DFT results

crystal & symmetry & case & method & remark & result \\
\hline
A15 Nb3Pt & - & substitutional silicon on the platinum site (SiPt), 1/8 substitution & SCAN+rVV10 & - & DOS within ~0.4 eV of E_F 0.883 states/eV per atom \\
Pt5PbSi & P4/mmm & neutral Pb interstitial, 28-atom cell & r²SCAN+rVV10 & - & DOS within ~0.4 eV of E_F 0.330 states/eV per atom \\
Sr8Sb5Te & I-4, #82 & substitutional germanium on the antimony site (GeSb) (site 1 of 2), 1/10 substitution & r²SCAN+SOC & - & DOS within ~0.4 eV of E_F 0.487 states/eV per atom \\
ScHfN2 & P63/mmc & - & HSE06 & - & DOS within ~0.4 eV of E_F 0.229 states/eV per atom \\
Na3Li3Zn2NiO6 & P31m, #157 & - & LDA+U & - & DOS within ~0.4 eV of E_F 0.181 states/eV per atom; spin polarization near E_F -99.97 %; maximum site-projected spin moment 1.597 Bohr magnetons \\
GeSiC & P1, #1 & substitutional lead on the germanium site (PbGe) (site 3 of 4), 1/8 substitution & PBEsol & - & DOS within ~0.4 eV of E_F 0.186 states/eV per atom \\
TiIrGa5 & P4/mmm, #123 & substitutional mercury on the gallium site (HgGa) (11-fold site), 1/20 substitution & HSE06 & doubtful: the cells may differ in a second way, such as a distortion that only some of them made, so their differences needn't come from the stated change & DOS within ~0.4 eV of E_F 0.234 states/eV per atom \\
Ti4C3N & Pm-3m, #221 & neutral titanium vacancy (VTi) (next to 6 C), cell size N_atoms = 32 & AM05 & - & DOS within ~0.4 eV of E_F 0.282 states/eV per atom \\
Ag3In4Sn & P3m1, #156 & substitutional antimony on the tin site (SbSn), 1/4 substitution & HSE06 & doubtful: the cells may differ in a second way, such as a distortion that only some of them made, so their differences needn't come from the stated change & DOS within ~0.4 eV of E_F 0.332 states/eV per atom \\
cubic BaFeO3 & - & substitutional tantalum on the barium site (TaBa), 1/8 substitution & PBEsol & - & DOS within ~0.4 eV of E_F 0.321 states/eV per atom; spin polarization near E_F -36.57 %; maximum site-projected spin moment 2.856 Bohr magnetons \\
Mg3RhZn8 & Cm & neutral Zn vacancy (site 3 of 4), 36-atom cell & HSE06 & doubtful: a label or description may not fit the structure that was computed & DOS within ~0.4 eV of E_F 0.217 states/eV per atom \\
ZrIrCuAl & F-43m & neutral Zr vacancy, 32-atom cell & r²SCAN & - & DOS within ~0.4 eV of E_F 0.582 states/eV per atom \\
LaFe4Cu3O12 & Im-3 & neutral Cu vacancy, 40-atom cell & r²SCAN & doubtful & DOS within ~0.4 eV of E_F 0.224 states/eV per atom; spin polarization near E_F 18.80 %; net spin magnetisation per cell 26.85 Bohr magnetons; maximum site-projected spin moment 3.248 Bohr magnetons \\
SnSTe & Pmc21, #26 & - & r²SCAN & - & DOS within ~0.4 eV of E_F 0.171 states/eV per atom \\
CaPt2ZnSi & P4/nmm, #129 & neutral platinum vacancy (VPt) (5-fold site), cell size N_atoms = 30 & HSE12s & - & DOS within ~0.4 eV of E_F 0.408 states/eV per atom \\
1T-silicon ditelluride & - & substitutional gold on the silicon site (AuSi), doped with 5.56% gold & r²SCAN+rVV10 & - & DOS within ~0.4 eV of E_F 0.349 states/eV per atom \\
Sr2AgGa3Al4 & P-4m2, #115 & - & TM & doubtful & DOS within ~0.4 eV of E_F 0.265 states/eV per atom \\
Cu3SbS4 & Pmn21, #31 & substitutional germanium on the sulfur site (GeS) (site 3 of 3), 1/16 substitution & LDA & - & DOS within ~0.4 eV of E_F 0.378 states/eV per atom \\
Co2Al3 & I4/mmm, #139 & substitutional zinc on the cobalt site (ZnCo), 1/10 substitution & HSE06 & - & DOS within ~0.4 eV of E_F 0.108 states/eV per atom; spin polarization near E_F 57.02 %; net spin magnetisation per cell 8.004 Bohr magnetons; maximum site-projected spin moment 1.350 Bohr magnetons \\
Ti6GeSi2 & P31m, #157 & - & r²SCAN-L & - & DOS within ~0.4 eV of E_F 0.688 states/eV per atom \\
Pd5Bi2 & P-1, #2 & neutral palladium vacancy (VPd) (site 2 of 4), cell size N_atoms = 28 & r²SCAN & - & DOS within ~0.4 eV of E_F 0.465 states/eV per atom \\
ScZr2P & Cmcm, #63 & substitutional boron on the phosphorus site (BP), 1/6 substitution & r²SCAN & - & DOS within ~0.4 eV of E_F 0.799 states/eV per atom \\
BaLaAl2O6 & Fm-3m & K substituting for La, 1 in 4 & HSE06 & doubtful: the average over energy may be far from the value at the Fermi level itself, and can even change the other way & DOS within ~0.4 eV of E_F 0.627 states/eV per atom \\
ZrPtIn5 & P4/mmm, #123 & substitutional palladium on the platinum site (PdPt), 1/4 substitution & HSE06 & - & DOS within ~0.4 eV of E_F 0.378 states/eV per atom \\
Ti3Pt & Pm-3n, #223 & substitutional molybdenum on the platinum site (MoPt), 1/8 substitution & HISS & - & DOS within ~0.4 eV of E_F 0.832 states/eV per atom \\
WCr & Pm-3m, #221 & substitutional vanadium on the tungsten site, doped with 6.25% vanadium & r²SCAN & - & DOS within ~0.4 eV of E_F 0.487 states/eV per atom \\
Ba2MgAl3Ge4 & P-4m2 & neutral Ge vacancy (site 3 of 3), 30-atom cell & BLYP & - & DOS within ~0.4 eV of E_F 0.326 states/eV per atom \\
V4GaC2 & Cmcm, #63 & substitutional indium on the gallium site (In_Ga), 1/6 substitution & HSE06 & - & DOS within ~0.4 eV of E_F 0.431 states/eV per atom \\
WMo9Ge4Si2 & P1, #1 & neutral molybdenum vacancy (VMo) (site 5 of 8), cell size N_atoms = 32 & HSE06 & - & DOS within ~0.4 eV of E_F 0.434 states/eV per atom \\
HfZr3P4 & P3m1, #156 & neutral phosphorus vacancy (VP) (site 3 of 4), cell size N_atoms = 32 & r²SCAN+SOC & - & DOS within ~0.4 eV of E_F 0.396 states/eV per atom \\
Ti4C3As & C2/m, #12 & - & r²SCAN & - & DOS within ~0.4 eV of E_F 0.325 states/eV per atom \\
L12 PtCu3 & - & substitutional yttrium on the platinum site (YPt), 1/8 substitution & PBEsol & - & DOS within ~0.4 eV of E_F 0.401 states/eV per atom \\